According to vdW-DF2, GaMe3 adsorbed on bare Nb(110) (coverage 0.81 per nm², intact) (remark: at best metastable, as a reacted form is lower in r2SCAN+rVV10) has a shortest Ga-Nb bond length between adsorbate and surface of 2.84 angstrom.